Relaxed structures from a DFT study of these cases:
- tricarbonyl(trimethylenemethane)ruthenium adsorbed on bare Cu(110)
- the reaction Ru(tmm)(CO)3 → Ru(CO)3* + tmm* (Ru(tmm)(CO)3 = tricarbonyl(trimethylenemethane)ruthenium) on bare Cu(110)
- the reaction Ru(tmm)(CO)3 → Ru(tmm)(CO)2* + CO* (Ru(tmm)(CO)3 = tricarbonyl(trimethylenemethane)ruthenium) on bare Cu(110)
- the reaction Ru(tmm)(CO)3 → C7H5O3Ru* + H* (by C-H scission; Ru(tmm)(CO)3 = tricarbonyl(trimethylenemethane)ruthenium) on bare Cu(110)

They can include metastable forms and reference structures, such as a clean host or a free molecule. Learned potentials proposed many of the starting structures, and made any amorphous part.

A slab (C7Cu72H6O3Ru), relaxed in r2SCAN+rVV10 with the first 24 atoms held:
89
Lattice="10.07 0 0 0 10.6809 0 0 0 27.5" pbc="T T F"
Cu 1.259 1.78 6
Cu 3.776 1.78 6
Cu 6.294 1.78 6
Cu 8.811 1.78 6
Cu 1.259 5.34 6
Cu 3.776 5.34 6
Cu 6.294 5.34 6
Cu 8.811 5.34 6
Cu 1.259 8.901 6
Cu 3.776 8.901 6
Cu 6.294 8.901 6
Cu 8.811 8.901 6
Cu 0 0 7.259
Cu 2.518 0 7.259
Cu 5.035 0 7.259
Cu 7.552 0 7.259
Cu 0 3.56 7.259
Cu 2.518 3.56 7.259
Cu 5.035 3.56 7.259
Cu 7.552 3.56 7.259
Cu 0 7.121 7.259
Cu 2.518 7.121 7.259
Cu 5.035 7.121 7.259
Cu 7.552 7.121 7.259
Cu 1.268 1.791 8.52
Cu 3.782 1.781 8.526
Cu 6.285 1.782 8.518
Cu 8.807 1.79 8.516
Cu 1.264 5.326 8.518
Cu 3.779 5.332 8.535
Cu 6.288 5.332 8.52
Cu 8.811 5.328 8.507
Cu 1.257 8.909 8.498
Cu 3.78 8.909 8.5
Cu 6.292 8.904 8.488
Cu 8.809 8.9 8.509
Cu 0 0.02 9.745
Cu 7.548 0.023 9.744
Cu 2.505 7.119 9.742
Cu 2.52 0.015 9.762
Cu 5.03 0.01 9.82
Cu 0.004 3.549 9.765
Cu 5.033 3.543 9.804
Cu 7.536 3.549 9.777
Cu 2.538 3.55 9.798
Cu 0.001 7.109 9.753
Cu 5.04 7.124 9.79
Cu 7.558 7.105 9.77
Cu 1.251 5.317 11.047
Cu 1.251 8.905 11.024
Cu 3.755 8.871 11.001
Cu 6.327 8.906 10.96
Cu 8.825 8.911 11.026
Cu 1.273 1.788 11.091
Cu 3.791 1.753 11.14
Cu 6.239 1.757 11.135
Cu 8.807 1.782 11.072
Cu 8.803 5.339 11.065
Cu 3.796 5.388 11.066
Cu 6.293 5.356 11.056
Cu 0 0 12.196
Cu 7.563 0.001 12.167
Cu 7.545 3.544 12.204
Cu 10.053 3.553 12.211
Cu 2.503 7.13 12.199
Cu 7.554 7.144 12.244
Cu 10.065 7.129 12.168
Cu 2.501 10.645 12.197
Cu 2.49 3.577 12.28
Cu 5.005 3.628 12.301
Cu 5.114 7.23 12.368
Cu 5.009 10.43 12.373
Ru 3.656 5.417 13.816
H 7.377 8.471 14.039
C 5.362 4.511 14.117
C 2.06 6.556 14.064
C 6.691 7.617 14.069
C 4.869 9.337 14.152
C 5.338 7.98 14.404
H 5.617 10.078 14.473
H 7.081 6.758 14.613
H 3.892 9.548 14.582
O 1.22 7.035 14.722
O 6.29 4.218 14.766
C 2.916 4.292 15.123
C 4.522 7.021 15.155
H 3.691 7.492 15.671
H 5.122 6.429 15.841
O 2.447 3.617 15.925

A slab (C7Cu72H6O3Ru), relaxed in r2SCAN+rVV10 with the first 24 atoms held:
89
Lattice="10.07 0 0 0 10.6809 0 0 0 27.5" pbc="T T F"
Cu 1.259 1.78 6
Cu 3.776 1.78 6
Cu 6.294 1.78 6
Cu 8.811 1.78 6
Cu 1.259 5.34 6
Cu 3.776 5.34 6
Cu 6.294 5.34 6
Cu 8.811 5.34 6
Cu 1.259 8.901 6
Cu 3.776 8.901 6
Cu 6.294 8.901 6
Cu 8.811 8.901 6
Cu 0 0 7.259
Cu 2.518 0 7.259
Cu 5.035 0 7.259
Cu 7.552 0 7.259
Cu 0 3.56 7.259
Cu 2.518 3.56 7.259
Cu 5.035 3.56 7.259
Cu 7.552 3.56 7.259
Cu 0 7.121 7.259
Cu 2.518 7.121 7.259
Cu 5.035 7.121 7.259
Cu 7.552 7.121 7.259
Cu 1.256 1.782 8.515
Cu 3.778 1.769 8.523
Cu 6.295 1.778 8.518
Cu 8.811 1.78 8.509
Cu 1.258 5.343 8.5
Cu 3.773 5.346 8.505
Cu 6.294 5.343 8.506
Cu 8.813 5.344 8.515
Cu 1.26 8.904 8.513
Cu 3.775 8.904 8.517
Cu 6.294 8.898 8.515
Cu 8.812 8.898 8.514
Cu 5.031 3.547 9.747
Cu 2.519 3.55 9.749
Cu -0.001 -0.001 9.761
Cu 2.511 0.001 9.761
Cu 7.556 0 9.762
Cu 7.556 3.553 9.772
Cu 10.066 3.563 9.785
Cu 0.005 7.132 9.77
Cu 2.518 7.132 9.784
Cu 5.034 7.126 9.779
Cu 7.548 7.13 9.792
Cu 5.041 10.676 9.763
Cu 1.271 5.323 10.996
Cu 3.784 5.343 11.045
Cu 6.278 5.311 11.014
Cu 8.787 5.362 11.026
Cu 1.245 1.794 11.091
Cu 3.776 1.772 11.068
Cu 6.316 1.806 11.091
Cu 8.818 1.794 11.051
Cu 1.246 8.89 11.073
Cu 3.78 8.898 11.079
Cu 6.308 8.898 11.063
Cu 8.802 8.877 11.086
Cu 2.515 -0.001 12.205
Cu 5.041 0.019 12.198
Cu 7.559 0.012 12.193
Cu 2.533 3.554 12.184
Cu 5.033 3.558 12.191
Cu 2.529 7.118 12.223
Cu 5.07 7.1 12.243
Cu 10.024 7.067 12.244
Cu 10.068 10.669 12.197
Cu 0.01 3.606 12.3
Cu 7.583 3.638 12.281
Cu 7.512 7.021 12.345
C 0.773 6.229 13.842
C 8.897 3.391 13.924
C 6.27 7.404 13.979
Ru 9.081 5.408 14.208
O 1.86 6.508 14.242
H 5.219 7.113 14.194
H 6.382 8.472 14.152
O 8.708 2.403 14.539
H 6.181 4.708 14.577
C 7.164 6.614 14.822
H 8.67 8.154 15.042
C 6.979 5.231 15.098
C 8.377 7.16 15.37
C 9.815 4.853 15.836
H 7.194 4.86 16.093
H 8.601 6.954 16.41
O 0.227 4.548 16.828

A slab (C7Cu72H6O3Ru), relaxed in r2SCAN+rVV10 with the first 24 atoms held:
89
Lattice="10.07 0 0 0 10.6809 0 0 0 27.5" pbc="T T F"
Cu 1.259 1.78 6
Cu 3.776 1.78 6
Cu 6.294 1.78 6
Cu 8.811 1.78 6
Cu 1.259 5.34 6
Cu 3.776 5.34 6
Cu 6.294 5.34 6
Cu 8.811 5.34 6
Cu 1.259 8.901 6
Cu 3.776 8.901 6
Cu 6.294 8.901 6
Cu 8.811 8.901 6
Cu 0 0 7.259
Cu 2.518 0 7.259
Cu 5.035 0 7.259
Cu 7.552 0 7.259
Cu 0 3.56 7.259
Cu 2.518 3.56 7.259
Cu 5.035 3.56 7.259
Cu 7.552 3.56 7.259
Cu 0 7.121 7.259
Cu 2.518 7.121 7.259
Cu 5.035 7.121 7.259
Cu 7.552 7.121 7.259
Cu 1.259 1.781 8.494
Cu 3.778 1.777 8.504
Cu 6.293 1.769 8.524
Cu 8.81 1.777 8.505
Cu 3.782 5.348 8.515
Cu 6.294 5.34 8.524
Cu 8.806 5.348 8.514
Cu 1.259 5.351 8.501
Cu 1.259 8.895 8.514
Cu 3.777 8.899 8.51
Cu 6.293 8.904 8.521
Cu 8.811 8.899 8.51
Cu 2.525 3.572 9.739
Cu 10.063 3.572 9.739
Cu 5.039 3.562 9.754
Cu 7.549 3.561 9.754
Cu 2.519 7.114 9.786
Cu 5.039 7.121 9.763
Cu 7.548 7.121 9.763
Cu 10.068 7.114 9.787
Cu 0 10.679 9.771
Cu 2.517 10.679 9.769
Cu 5.029 10.671 9.796
Cu 7.559 10.671 9.793
Cu 1.258 1.792 11.006
Cu 3.783 1.783 11.034
Cu 8.805 1.782 11.035
Cu 1.258 5.32 11.024
Cu 1.258 8.887 11.048
Cu 6.294 1.776 11.078
Cu 3.773 5.347 11.077
Cu 6.294 5.335 11.075
Cu 8.814 5.346 11.076
Cu 3.768 8.871 11.06
Cu 6.294 8.905 11.085
Cu 8.82 8.871 11.062
Cu 0.02 0.009 12.213
Cu 2.496 0.01 12.207
Cu 7.556 0.004 12.25
Cu 2.52 3.537 12.176
Cu 10.066 3.537 12.176
Cu 5.032 3.561 12.203
Cu 7.555 3.56 12.203
Cu 5.034 7.111 12.202
Cu 7.554 7.111 12.203
Cu 5.033 0.005 12.255
Cu 0.047 7.11 12.298
Cu 2.47 7.111 12.298
C 1.26 6.626 14.021
C 3.145 10.496 14.002
C 9.459 10.509 14.017
H 0.378 5.977 14.098
H 2.14 5.973 14.098
O 4.225 0.02 14.441
Ru 1.269 9.851 14.432
O 8.388 0.043 14.469
C 1.263 7.661 15.045
H 3.403 7.99 15.065
H 9.195 7.999 15.068
C 0.074 8.306 15.495
C 2.455 8.301 15.494
C 1.275 0.284 15.911
H 0.023 8.646 16.523
H 2.51 8.64 16.522
O 1.279 0.977 16.826

A slab (C7Cu72H6O3Ru), relaxed in r2SCAN+rVV10 with the first 24 atoms held:
89
Lattice="10.07 0 0 0 10.6809 0 0 0 27.5" pbc="T T F"
Cu 1.259 1.78 6
Cu 3.776 1.78 6
Cu 6.294 1.78 6
Cu 8.811 1.78 6
Cu 1.259 5.34 6
Cu 3.776 5.34 6
Cu 6.294 5.34 6
Cu 8.811 5.34 6
Cu 1.259 8.901 6
Cu 3.776 8.901 6
Cu 6.294 8.901 6
Cu 8.811 8.901 6
Cu 0 0 7.259
Cu 2.518 0 7.259
Cu 5.035 0 7.259
Cu 7.552 0 7.259
Cu 0 3.56 7.259
Cu 2.518 3.56 7.259
Cu 5.035 3.56 7.259
Cu 7.552 3.56 7.259
Cu 0 7.121 7.259
Cu 2.518 7.121 7.259
Cu 5.035 7.121 7.259
Cu 7.552 7.121 7.259
Cu 1.263 1.775 8.507
Cu 3.778 1.775 8.544
Cu 6.288 1.78 8.511
Cu 8.813 1.778 8.511
Cu 1.258 5.342 8.51
Cu 3.775 5.339 8.509
Cu 6.29 5.338 8.507
Cu 8.815 5.345 8.519
Cu 1.26 8.903 8.517
Cu 3.777 8.91 8.518
Cu 6.292 8.904 8.511
Cu 8.812 8.901 8.514
Cu 7.552 3.569 9.74
Cu 0.004 3.556 9.781
Cu 2.514 3.557 9.765
Cu 5.028 3.569 9.802
Cu 0.007 7.129 9.755
Cu 2.52 7.131 9.76
Cu 5.028 7.118 9.754
Cu 7.548 7.12 9.753
Cu 0 10.669 9.756
Cu 2.522 10.674 9.79
Cu 5.046 10.677 9.805
Cu 7.544 10.675 9.769
Cu 1.247 1.753 11.013
Cu 6.304 1.808 11.024
Cu 3.806 1.77 11.087
Cu 8.801 1.76 11.062
Cu 1.258 5.34 11.06
Cu 3.765 5.322 11.056
Cu 6.277 5.32 11.06
Cu 8.818 5.344 11.06
Cu 1.282 8.922 11.09
Cu 3.786 8.925 11.093
Cu 6.274 8.885 11.059
Cu 8.811 8.886 11.063
Cu 2.476 3.546 12.213
Cu 7.565 3.558 12.162
Cu 10.033 3.564 12.229
Cu 0.007 7.123 12.201
Cu 2.519 7.114 12.199
Cu 5.02 7.094 12.184
Cu 7.55 7.086 12.187
Cu 10.056 10.665 12.196
Cu 2.548 0.037 12.312
Cu 7.56 0 12.25
Cu 5.021 3.53 12.345
Cu 5.07 0.077 12.384
C 6.429 9.916 13.591
Ru 3.543 1.974 14.007
C 1.794 2.79 13.97
H 5.996 4.017 14.19
C 2.849 0.25 14.415
O 0.74 3.055 14.425
C 4.956 3.841 14.499
H 6.364 1.585 14.647
O 6.382 9.33 14.59
H 4.397 4.759 14.657
O 2.55 9.999 15.043
C 5.434 1.555 15.202
C 4.778 2.789 15.477
H 5.308 0.726 15.886
C 3.512 2.681 16.105
H 2.915 3.571 16.258
H 3.332 1.86 16.789

A slab (C7Cu72H6O3Ru), relaxed in r2SCAN+rVV10 with the first 24 atoms held:
89
Lattice="10.07 0 0 0 10.6809 0 0 0 27.5" pbc="T T F"
Cu 1.259 1.78 6
Cu 3.776 1.78 6
Cu 6.294 1.78 6
Cu 8.811 1.78 6
Cu 1.259 5.34 6
Cu 3.776 5.34 6
Cu 6.294 5.34 6
Cu 8.811 5.34 6
Cu 1.259 8.901 6
Cu 3.776 8.901 6
Cu 6.294 8.901 6
Cu 8.811 8.901 6
Cu 0 0 7.259
Cu 2.518 0 7.259
Cu 5.035 0 7.259
Cu 7.552 0 7.259
Cu 0 3.56 7.259
Cu 2.518 3.56 7.259
Cu 5.035 3.56 7.259
Cu 7.552 3.56 7.259
Cu 0 7.121 7.259
Cu 2.518 7.121 7.259
Cu 5.035 7.121 7.259
Cu 7.552 7.121 7.259
Cu 1.253 1.772 8.515
Cu 3.776 1.769 8.502
Cu 6.299 1.772 8.515
Cu 8.811 1.781 8.524
Cu 1.258 5.343 8.504
Cu 3.776 5.339 8.494
Cu 6.295 5.343 8.504
Cu 8.811 5.352 8.524
Cu 1.258 8.903 8.51
Cu 3.776 8.907 8.514
Cu 6.294 8.903 8.51
Cu 8.811 8.898 8.521
Cu 2.51 3.549 9.739
Cu 5.042 3.549 9.739
Cu 2.516 0.007 9.787
Cu 5.037 0.007 9.787
Cu 7.557 0 9.763
Cu 10.066 0 9.763
Cu 7.556 3.559 9.754
Cu 10.066 3.559 9.754
Cu 0.006 7.131 9.794
Cu 2.518 7.122 9.769
Cu 5.035 7.122 9.769
Cu 7.546 7.131 9.794
Cu 3.776 1.801 11.024
Cu 1.252 5.338 11.034
Cu 3.776 5.329 11.006
Cu 6.3 5.338 11.034
Cu 3.776 8.915 11.047
Cu 1.262 1.774 11.077
Cu 6.29 1.774 11.077
Cu 8.811 1.786 11.075
Cu 8.811 5.345 11.078
Cu 1.267 8.931 11.06
Cu 6.285 8.93 11.061
Cu 8.811 8.896 11.085
Cu 0.001 0.01 12.203
Cu 7.551 0.01 12.203
Cu 0.003 3.56 12.203
Cu 2.514 3.584 12.176
Cu 5.038 3.584 12.176
Cu 7.549 3.56 12.203
Cu 2.538 7.11 12.209
Cu 5.014 7.11 12.21
Cu 2.565 0.008 12.299
Cu 4.988 0.008 12.299
Cu 0.002 7.116 12.253
Cu 7.549 7.116 12.252
C 3.776 0.499 14.022
C 1.893 7.309 14.003
C 5.653 7.305 14.008
H 4.659 1.148 14.097
H 2.896 1.151 14.097
Ru 3.773 7.957 14.43
O 0.817 7.104 14.45
O 6.727 7.097 14.458
C 3.775 10.145 15.046
H 1.635 9.815 15.066
H 5.914 9.811 15.069
C 2.583 9.503 15.494
C 4.964 9.501 15.496
C 3.769 6.836 15.903
H 2.53 9.162 16.522
H 5.016 9.16 16.523
O 3.765 6.138 16.814

A slab (C7Cu72H6O3Ru), relaxed in r2SCAN+rVV10 with the first 24 atoms held:
89
Lattice="10.07 0 0 0 10.6809 0 0 0 27.5" pbc="T T F"
Cu 1.259 1.78 6
Cu 3.776 1.78 6
Cu 6.294 1.78 6
Cu 8.811 1.78 6
Cu 1.259 5.34 6
Cu 3.776 5.34 6
Cu 6.294 5.34 6
Cu 8.811 5.34 6
Cu 1.259 8.901 6
Cu 3.776 8.901 6
Cu 6.294 8.901 6
Cu 8.811 8.901 6
Cu 0 0 7.259
Cu 2.518 0 7.259
Cu 5.035 0 7.259
Cu 7.552 0 7.259
Cu 0 3.56 7.259
Cu 2.518 3.56 7.259
Cu 5.035 3.56 7.259
Cu 7.552 3.56 7.259
Cu 0 7.121 7.259
Cu 2.518 7.121 7.259
Cu 5.035 7.121 7.259
Cu 7.552 7.121 7.259
Cu 1.263 1.775 8.509
Cu 3.776 1.769 8.506
Cu 6.289 1.775 8.509
Cu 8.811 1.788 8.508
Cu 1.263 5.341 8.503
Cu 6.29 5.341 8.503
Cu 8.811 5.337 8.509
Cu 3.776 5.351 8.524
Cu 1.255 8.902 8.527
Cu 3.776 8.9 8.497
Cu 6.297 8.902 8.527
Cu 8.811 8.901 8.495
Cu 2.523 3.555 9.748
Cu 5.031 3.555 9.748
Cu 2.508 0 9.796
Cu 5.045 0 9.797
Cu 7.554 0.018 9.775
Cu 10.069 0.018 9.775
Cu 0.009 3.566 9.75
Cu 7.543 3.566 9.751
Cu 0.005 7.1 9.77
Cu 2.506 7.123 9.788
Cu 5.047 7.123 9.788
Cu 7.548 7.1 9.77
Cu 3.777 1.766 11.042
Cu 8.812 5.323 11.043
Cu 3.776 8.925 10.978
Cu 8.812 8.889 10.955
Cu 1.254 1.784 11.055
Cu 6.3 1.783 11.056
Cu 8.811 1.801 11.055
Cu 1.296 5.342 11.06
Cu 3.777 5.334 11.069
Cu 6.258 5.343 11.06
Cu 1.227 8.9 11.078
Cu 6.326 8.9 11.077
Cu 2.526 3.545 12.193
Cu 5.028 3.546 12.193
Cu 0.008 3.572 12.196
Cu 7.545 3.572 12.197
Cu 2.474 0.031 12.284
Cu 5.08 0.03 12.285
Cu 7.556 0.036 12.28
Cu 10.069 0.039 12.278
Cu 0.06 7.023 12.251
Cu 7.496 7.025 12.252
Cu 2.578 7.167 12.275
Cu 4.976 7.167 12.274
Ru 8.815 8.771 13.518
C 3.781 7.975 13.876
C 3.783 9.435 14.101
C 2.555 10.155 14.215
C 5.013 10.151 14.217
H 2.902 7.509 14.347
H 4.657 7.506 14.349
C 7.51 7.772 14.443
C 8.811 10.479 14.369
C 0.049 7.781 14.453
H 1.667 9.588 14.458
H 5.9 9.582 14.458
H 2.616 0.44 14.714
H 4.954 0.436 14.716
O 8.81 0.718 15.078
O 0.721 7.241 15.23
O 6.841 7.229 15.221

A slab (C7Cu72H6O3Ru), relaxed in r2SCAN+rVV10 with the first 24 atoms held:
89
Lattice="10.07 0 0 0 10.6809 0 0 0 27.5" pbc="T T F"
Cu 1.259 1.78 6
Cu 3.776 1.78 6
Cu 6.294 1.78 6
Cu 8.811 1.78 6
Cu 1.259 5.34 6
Cu 3.776 5.34 6
Cu 6.294 5.34 6
Cu 8.811 5.34 6
Cu 1.259 8.901 6
Cu 3.776 8.901 6
Cu 6.294 8.901 6
Cu 8.811 8.901 6
Cu 0 0 7.259
Cu 2.518 0 7.259
Cu 5.035 0 7.259
Cu 7.552 0 7.259
Cu 0 3.56 7.259
Cu 2.518 3.56 7.259
Cu 5.035 3.56 7.259
Cu 7.552 3.56 7.259
Cu 0 7.121 7.259
Cu 2.518 7.121 7.259
Cu 5.035 7.121 7.259
Cu 7.552 7.121 7.259
Cu 1.26 1.782 8.485
Cu 3.782 1.791 8.502
Cu 6.295 1.798 8.506
Cu 8.808 1.786 8.489
Cu 1.261 5.342 8.503
Cu 3.776 5.338 8.525
Cu 6.291 5.339 8.514
Cu 8.81 5.34 8.526
Cu 1.256 8.898 8.499
Cu 3.782 8.893 8.505
Cu 6.295 8.885 8.519
Cu 8.807 8.894 8.502
Cu 5.045 0.002 9.738
Cu 2.525 10.67 9.73
Cu 7.549 10.672 9.741
Cu 2.529 3.558 9.786
Cu 5.034 3.573 9.809
Cu 7.547 3.58 9.798
Cu 10.069 3.559 9.782
Cu -0.001 7.136 9.776
Cu 2.516 7.132 9.766
Cu 5.028 7.103 9.769
Cu 7.559 7.11 9.769
Cu 10.063 10.666 9.767
Cu 1.268 1.743 10.959
Cu 3.779 1.769 11.026
Cu 6.3 1.783 11.034
Cu 8.801 1.765 10.96
Cu 1.249 5.333 10.991
Cu 1.247 8.945 11.046
Cu 3.791 8.915 11.038
Cu 3.744 5.326 11.113
Cu 6.308 5.322 11.085
Cu 8.836 5.343 11.102
Cu 6.3 8.905 11.06
Cu 8.825 8.919 11.061
Cu 2.539 0.005 12.171
Cu 5.046 0.004 12.19
Cu 7.55 0.001 12.18
Cu 5.054 7.133 12.196
Cu 7.551 7.14 12.199
Cu 2.544 7.219 12.225
Cu 10.064 0.078 12.295
Cu 2.465 3.456 12.292
Cu 5.024 3.543 12.279
Cu 7.617 3.512 12.303
Cu 10.063 3.492 12.282
Cu 10.068 7.183 12.27
Ru 1.38 5.464 13.554
C 9.915 0.899 14.142
C 9.917 2.346 14.138
C 1.104 3.087 14.143
C 8.685 3.095 14.096
C 5.051 3.383 14.09
H 1.977 2.465 14.352
H 7.808 2.513 14.39
C 0.166 6.574 14.446
H 8.727 4.085 14.549
C 2.853 6.021 14.527
H 0.734 0.464 14.603
H 9.007 0.472 14.57
H 1.062 3.94 14.871
O 5.071 3.252 15.222
O 3.749 6.368 15.175
O 9.587 7.185 15.193

A slab (C7Cu72H6O3Ru), relaxed in r2SCAN+rVV10 with the first 24 atoms held:
89
Lattice="10.07 0 0 0 10.6809 0 0 0 27.5" pbc="T T F"
Cu 1.259 1.78 6
Cu 3.776 1.78 6
Cu 6.294 1.78 6
Cu 8.811 1.78 6
Cu 1.259 5.34 6
Cu 3.776 5.34 6
Cu 6.294 5.34 6
Cu 8.811 5.34 6
Cu 1.259 8.901 6
Cu 3.776 8.901 6
Cu 6.294 8.901 6
Cu 8.811 8.901 6
Cu 0 0 7.259
Cu 2.518 0 7.259
Cu 5.035 0 7.259
Cu 7.552 0 7.259
Cu 0 3.56 7.259
Cu 2.518 3.56 7.259
Cu 5.035 3.56 7.259
Cu 7.552 3.56 7.259
Cu 0 7.121 7.259
Cu 2.518 7.121 7.259
Cu 5.035 7.121 7.259
Cu 7.552 7.121 7.259
Cu 1.261 1.769 8.505
Cu 3.781 1.778 8.521
Cu 6.292 1.784 8.515
Cu 8.803 1.786 8.512
Cu 1.259 5.341 8.503
Cu 3.778 5.346 8.512
Cu 8.81 5.342 8.506
Cu 1.254 8.899 8.529
Cu 3.775 8.9 8.504
Cu 6.297 8.895 8.504
Cu 8.816 8.9 8.524
Cu 6.294 5.347 8.551
Cu 0.002 3.552 9.75
Cu 5.041 0.005 9.769
Cu 7.559 0.002 9.755
Cu 10.063 0.001 9.769
Cu 2.52 3.555 9.753
Cu 5.041 3.574 9.774
Cu 7.542 3.571 9.768
Cu 2.51 7.116 9.777
Cu 5.042 7.112 9.793
Cu 7.56 7.121 9.767
Cu 10.065 7.115 9.781
Cu 2.512 10.675 9.798
Cu 1.281 1.763 11.05
Cu 1.268 5.345 11.043
Cu 8.812 5.329 11.048
Cu 3.79 8.889 10.984
Cu 6.298 8.914 11.027
Cu 3.765 1.756 11.067
Cu 6.287 1.757 11.064
Cu 8.825 1.767 11.061
Cu 3.761 5.354 11.061
Cu 1.254 8.911 11.054
Cu 8.813 8.893 11.086
Cu 6.269 5.361 11.173
Cu 5.018 3.516 12.201
Cu 7.558 3.516 12.201
Cu 0.006 3.553 12.18
Cu 2.519 3.558 12.184
Cu 7.537 7.151 12.232
Cu 7.561 10.676 12.19
Cu 0.027 0.012 12.256
Cu 10.044 7.087 12.255
Cu 2.51 7.177 12.278
Cu 5.015 10.652 12.254
Cu 4.999 7.211 12.417
Cu 2.586 10.625 12.389
H 6.294 6.16 12.779
C 3.704 7.646 13.818
C 0.987 0.152 14.048
Ru 0.888 8.837 13.971
C 3.941 10.177 13.994
H 5.052 10.076 14.073
C 0.65 6.897 14.204
C 3.36 8.884 14.434
H 3.443 6.802 14.472
H 3.662 0.326 14.644
O 1.07 1.128 14.689
O 0.595 5.907 14.813
C 9.509 9.05 15.101
C 2.419 8.873 15.529
O 8.602 9.166 15.796
H 2.341 7.948 16.091
H 2.35 9.767 16.142

A slab (C7Cu72H6O3Ru), relaxed in r2SCAN+rVV10 with the first 24 atoms held:
89
Lattice="10.07 0 0 0 10.6809 0 0 0 27.5" pbc="T T F"
Cu 1.259 1.78 6
Cu 3.776 1.78 6
Cu 6.294 1.78 6
Cu 8.811 1.78 6
Cu 1.259 5.34 6
Cu 3.776 5.34 6
Cu 6.294 5.34 6
Cu 8.811 5.34 6
Cu 1.259 8.901 6
Cu 3.776 8.901 6
Cu 6.294 8.901 6
Cu 8.811 8.901 6
Cu 0 0 7.259
Cu 2.518 0 7.259
Cu 5.035 0 7.259
Cu 7.552 0 7.259
Cu 0 3.56 7.259
Cu 2.518 3.56 7.259
Cu 5.035 3.56 7.259
Cu 7.552 3.56 7.259
Cu 0 7.121 7.259
Cu 2.518 7.121 7.259
Cu 5.035 7.121 7.259
Cu 7.552 7.121 7.259
Cu 1.263 1.773 8.507
Cu 3.775 1.773 8.524
Cu 6.291 1.778 8.516
Cu 8.808 1.781 8.505
Cu 1.263 5.348 8.506
Cu 3.775 5.347 8.524
Cu 6.291 5.343 8.516
Cu 8.808 5.34 8.505
Cu 1.258 8.901 8.53
Cu 3.776 8.901 8.494
Cu 6.299 8.901 8.504
Cu 8.816 8.901 8.54
Cu 0.009 3.56 9.747
Cu 7.538 3.56 9.747
Cu 5.041 0.006 9.779
Cu 7.559 -0.001 9.765
Cu 10.065 0.006 9.765
Cu 2.525 3.56 9.761
Cu 5.031 3.56 9.764
Cu 2.508 7.122 9.807
Cu 5.041 7.114 9.779
Cu 7.559 7.121 9.765
Cu 10.065 7.115 9.765
Cu 2.508 10.679 9.808
Cu 8.805 1.803 11.036
Cu 8.805 5.318 11.036
Cu 3.781 8.901 10.959
Cu 6.301 8.901 11.043
Cu 1.287 1.773 11.052
Cu 3.765 1.754 11.091
Cu 6.281 1.766 11.079
Cu 1.287 5.348 11.053
Cu 3.765 5.366 11.09
Cu 6.282 5.354 11.079
Cu 1.25 8.901 11.081
Cu 8.82 8.901 11.114
Cu 7.558 0.009 12.203
Cu 10.059 0.078 12.216
Cu 0.007 3.56 12.181
Cu 2.527 3.561 12.198
Cu 5.03 3.56 12.198
Cu 7.544 3.56 12.196
Cu 10.059 7.043 12.217
Cu 7.558 7.111 12.202
Cu 5.011 7.156 12.259
Cu 5.01 10.645 12.259
Cu 2.571 7.233 12.394
Cu 2.57 10.567 12.395
Ru 0.515 8.902 13.917
C 3.892 7.636 14.046
C 3.893 10.162 14.047
C 0.619 0.179 14.119
C 0.608 6.943 14.123
H 5.008 7.698 14.068
H 5.009 10.097 14.068
C 3.314 8.899 14.455
H 3.58 0.329 14.655
H 3.577 6.787 14.653
O 0.77 1.147 14.757
O 0.754 5.976 14.762
C 9.215 8.907 15.163
C 2.162 8.899 15.34
H 2.077 8 15.943
O 8.34 8.91 15.909
H 2.078 9.799 15.944
